Compound & Symmetry & Case & Theory & Result \\
\hline
stannite Cu2CdGeSe4 & I-42m & -0.8% uniaxial strain along [100] & r2SCAN+D3(BJ)-ATM & energy relative to the unstrained cell 0.191 meV/atom; uniaxial stress, positive in tension -0.333 GPa \\
Ag-Al compound Ag$_{2}$Al & P-62m, #189 & - & rev-vdW-DF2 & volume 17 Å³/atom \\